| Formula | Symmetry | Case | Method | Remark | Result |
|---|---|---|---|---|---|
| amorphous In-Ga-O with In:Ga = 2:1 | - | O atom (neighbours Ga at 1.84 Å (which has 4 O), Ga at 1.92 Å (4 O), In at 2.18 Å (5 O); 3.68 Å from the defect) at an O vacancy holding one H (charge +1; as H on metal; the missing O was bonded to 1 In and 2 Ga; nearest metals In at 1.6 Å, Ga at 1.9 Å, Ga at 3.2 Å, In at 3.2 Å and Ga at 3.3 Å) | HSE06 on r2SCAN geometries | such values missed their lab check; a learned potential made the glass; includes a lasting rearrangement of the glass | ¹⁷O quadrupolar coupling constant C_Q 5.33 MHz; η_Q 0.41 |
| MgO | Fm-3m | Zn on Mg's site, net spin 1 μB at charge +1 and 0 μB at charge 0 | HISS | - | mass-weighted atomic displacement between the relaxed +1 and 0 charge states 1.19 amu^½ Å; maximum atomic displacement between charge states +1 and 0 0.10 Å |
| Ru(0001), with a quarter layer of O in hcp hollows (2×2) | - | band of the skeletal bend at N bonded to two C, Hf and Ru (one mode per cell) at the reacting site after the step Hf(NMe2)4 → Hf(NMe2)3* + NMe2*, 1.0 nm² cell | rev-vdW-DF2 | such values missed their lab check in r2SCAN+rVV10; the product may have lower forms | harm. freq. 430 cm-1 |
| Ir(111) with 0.25 ML of O in fcc hollows, (2×2) | - | band of the bend of OH bonded to two Ir (mixed with the bend of CH bonded to two C and Ru; the lower in wavenumber of 2 such; one mode per cell) at the reacting site after the step RuCp2 → C10H9Ru* + H* (RuCp2 dissociates at a C-H bond of a ring), slab model with a cell area of 1.0 nm² | rev-vdW-DF2 | not checked against measurements; the product may have lower forms | infrared band strength per cell for out-of-plane polarisation 2.0 km/mol |
| β-Si3N4(0001) functionalized with OH at 6.0/nm² and NH at 6.0/nm² | - | band of the O-H stretch of hydrogen-bonded OH bonded to Si (4 modes per cell) at the reacting site before the step O-H* + Hf(NMe2)4 → O-Hf(NMe2)3* + HNMe2, slab model with a cell area of 1.5 nm² | r2SCAN+rVV10 | such values missed their lab check in r2SCAN+rVV10 | position of the band's lowest-lying mode in the harmonic approximation 3605 cm-1; harmonic vibrational frequency of the band's highest mode 3616 cm-1 |
| amorphous Ga-Zn-O with Ga:Zn = 1:2 | - | Zn atom (bonded to 4 O at 1.90 to 2.02 Å), quenched structure 6, no defects | LAK on r2SCAN geometries | such values missed their lab check; a learned potential made the glass | ⁶⁷Zn quadrupole coupling constant (C_Q) 30.9 MHz |
| initially bare α-quartz SiO2(0001), closed by siloxane bridges, after replacing 0.7 O per nm² by S | - | in-plane supercell area: 1.44 nm2 | r2SCAN+rVV10 | - | pre-modification mean Bader charge of surface Si that becomes bonded to 1 added S 3.35 e; average Bader charge on surface Si atoms with 1 added S, after surface modification 3.23 e; d_bb(Si–O), mean over intact back bonds, before modification, surface Si bonded to 1 added S 1.612 Å; mean bond distance from surface Si carrying 1 added S to its back-bonded O neighbours, intact bonds, after modification 1.618 Å |
| crystalline Si3Ge (P-4m2) with 1.9×10²⁰ cm⁻³ of Sn impurities at 0.521% Si-site occupancy | - | ordered alloy host, neutral dopants in a periodic supercell, site with 2 Si and 2 Ge neighbors, lattice fixed at undoped r2SCAN values, C_2v site | r²SCAN | not checked against measurements; another form is close in energy, and other methods may prefer it | fractional change in the c lattice constant if the supercell were relaxed 0.076 %; in-plane lattice strain (⊥ c) on relaxing the cell 0.075 %; linear lattice strain per unit dopant concentration 4.00 Å3; calculated strain-only band gap change ΔE_g on doping 0.005 eV |
| a shorted capacitor of polar (Pca21) HfO2 (111) between Ru(0001) electrodes | - | 6 cation planes thick, hcp Ru strained to fit the film, abrupt single-domain model, polarization counted from cubic fluorite, with 1/2 H added for each outermost cation at its top interface, polarized toward the top interface | PBEsol on r2SCAN+rVV10 geometries | not checked against measurements | n-type Schottky barrier shift at the top interface with respect to the stoichiometric case -0.08 eV |
| GaP | - | (V(P) + Cd(Ga)) complex, charge -2, atom: P with 3 Ga at 2.32 to 2.33 Å and 1 Cd at 2.59 Å, 2.6 Å from the defect | PBEsol ΔSCF on r2SCAN geometries | such values missed their lab check, which had only other elements; one k-point can split like atoms by about 0.3 eV | binding-energy shift of the P 2p photoemission peak from its position in the defect-free material -0.94 eV |
| SiH3Cl on Ni/Si-terminated NiSi(111) with 1.9 dmap nm⁻² preadsorbed | - | 1.54 nm² cell, dmap: 1-dimethylamino-2-propoxide | rev-vdW-DF2 | this method missed its lab check on clean surfaces; the layer has a lower arrangement that the search missed; the clean surface's cell may differ in width; it binds differently on the clean surface | ΔΔE_ads vs. clean surface (positive = weaker binding) -0.31 eV |
| diamond cubic Si | Fd-3m | Au on Si's site next to Ga on Si's site, charge +1, spin 1/2, about Cs symmetry, nucleus: Ga with 3 Si at 2.39 to 2.40 Å and 1 Au at 2.64 Å, part of the defect, 4.08 Å from the atom with the most spin | DD-PBE0 on HSE06 geometries | the isotropic part lacks core polarization | isotropic hf interaction constant a of ⁶⁹Ga -24.5 MHz; axial hyperfine coupling constant b of ⁶⁹Ga (with A∥ = a + 2b) 5.99 MHz |
| amorphous indium gallium zinc oxide with an atomic ratio of In:Ga:Zn = 10:1:1 | - | O atom (bonded to 4 In at 2.12 to 2.38 Å), quenched structure 6, no defects | LAK on r2SCAN geometries | such values missed their lab check; a learned potential made the glass | ¹⁷O quadrupolar coupling constant C_Q 1.47 MHz |
| bare InP(110) surface | - | neutral Al atom on In's site, 1.47 nm² simulation cell | ωB97M-V//r2SCAN+rVV10 | r2SCAN+rVV10 missed its lab check | ΔE_seg from layer 6 to the surface layer, negative when the atom prefers the surface layer 0.25 eV; ΔE_seg(L6→L2), negative for favourable segregation -0.04 eV; E_seg(6→3), negative = favourable 0.00 eV; E_seg, 6th → 4th layer (negative if favorable) -0.01 eV |
| cubic Y2O3 | Ia-3 | Hf on Y's site, on the Y site with 6 O neighbours at a mean 2.28 Å, net spin 1 μB at charge 0 and 0 μB at charge -1, in a metastable form at charge -1 | HSE06 | a lower electronic state was found; such energies were too low in their lab check | vertical photoionisation energy for electron release from charge state -1 0.97 eV |
| amorphous indium gallium zinc oxide with an atomic ratio of In:Ga:Zn = 1:4:1 | - | Zn atom (bonded to 4 O; 2.84 Å from the defect) at interstitial H (charge -1; as H on metal; nearest metals In at 1.7 Å, Ga at 2.6 Å, In at 2.7 Å, Ga at 2.8 Å and Zn at 2.8 Å) | HSE06 on r2SCAN geometries | such values missed their lab check; a learned potential made the glass; usually not the lowest form at this charge | ⁶⁷Zn quadrupole coupling constant (C_Q) 14.9 MHz |
| interstitial H near the interface of amorphous Y2O3 on amorphous SiO2 | - | 2.0 Å into the amorphous SiO2 from interface 1, bonded to 1 O at charge +1, bonded to 1 Si at charge -1 | HSE06 | one site in one model; shallow levels aren't counted; includes a wider rearrangement of the stack | stable charge state at the VBM of amorphous Y2O3 1 e; equilibrium charge state at E_F = E_C in a-Y2O3 -1 e |
| m-ZrO2(-111), clean surface | - | etch step *OH + *OH → *O + H2O(g) (H2O forming from OH and a neighbouring OH; once the site has reacted with 2 HF), in-plane supercell area: 1.33 nm2 | transition-state theory on RPBE//r2SCAN+rVV10 | not checked against measurements; the initial surface may have a lower form; the products lie above the transition state | log10 of the rate coefficient for barrier crossing in s⁻¹ at 25 °C -9.6; log10 of the rate coefficient for barrier crossing in s⁻¹ at 250 °C 0.3; log10 of the rate coefficient for barrier crossing in s⁻¹ at 600 °C 5.5 |
| hexagonal La2O3 (0001), bare before modification, with 3.3 O/nm² substituted by 2 Cl each | - | in-plane supercell area: 1.20 nm2 | r2SCAN+rVV10 | a rebuilt layer, which a real surface needn't reach; from a provisional projection | mean ICOHP per Cl–La bond, added Cl with 3 La neighbours -2.47 eV; avg. Cl-La bond order from ICOBI, added Cl on 3 La 0.38 |
| ZrB2/o-HfO2/ZrB2 stack in short circuit ((001)-oriented Pca2_1 film, B-terminated (0001) electrodes) | - | 8 cation layers, mismatch taken up by straining the AlB2-type ZrB2, abrupt interfaces, no domain walls, P = 0 taken at cubic fluorite | RPBE on r2SCAN+rVV10 geometries | not checked against measurements | out-of-plane electric field in the film (negative when opposite to the polarization) 6.4 MV/cm |
| α-quartz GeO2 | - | (V(O) + V(Ge)) complex, charge +1, spin 1/2, about C1 symmetry, nucleus: O with 1 O at 1.45 Å and 1 Ge at 1.81 Å, part of the defect, 2.82 Å from the atom with the most spin | HSE06 | - | ¹⁷O isotropic hyperfine coupling constant -7.74 MHz; electron–nuclear dipolar coupling constant T for ¹⁷O (A∥ = A_iso + 2T) -2.90 MHz; nuclear quadrupole coupling constant of ¹⁷O -18.2 MHz; quadrupolar asymmetry parameter η_Q 0.65; net spin within the atom's Voronoi cell 0.015 electrons; integrated s spin density inside the atomic PAW sphere 0.001 electrons |
| unmodified copper (110) | - | ordered monolayer of the carboxylic acid C11H5F17O2 (R-COOH → RCOO* + ½ H2, R = 1H,1H,2H,2H-perfluorodecyl), 3.72 × 10¹⁴ molecules/cm², 2 per cell | rev-vdW-DF2 | this kind of calculation missed its lab check; such changes were mostly too negative; a thicker slab binds a little more weakly | work-function modification Δϕ due to the coating 1.38 eV |
| the reaction CH3CH2I* → CH2CH2I* + H* on Rh(111) precovered with 1.9 (Cp) per nm² | - | 1.57 nm² cell | optB88-vdW//rev-vdW-DF2 | the same calculation in rev-vdW-DF2 missed its lab check on clean surfaces' barriers; only an estimate, as no saddle converged; further bonds break past the saddle | activation energy from the adsorbed reactant 0.88 eV |
| amorphous indium gallium zinc oxide with an atomic ratio of In:Ga:Zn = 2:3:1 | - | Ga atom (neighbours O at 1.81, 1.83, 1.87 and 1.88 Å; nearest metal In at 2.93 Å; 3.88 Å from the defect) at interstitial H (charge +1; as a hydroxyl; nearest metals Ga at 2.3 Å, Ga at 2.6 Å, In at 2.6 Å, In at 3.0 Å and Ga at 3.0 Å) | r²SCAN | not checked against measurements; a learned potential made the glass; without the cell's charged background, about 0.2 eV higher per unit of positive charge; with the core hole its sign may differ | ΔE_B(Ga 1s, initial state) with respect to the pristine-film Ga average -0.01 eV; change in the atom's initial-state Ga 1s binding energy on introducing the defect 0.41 eV |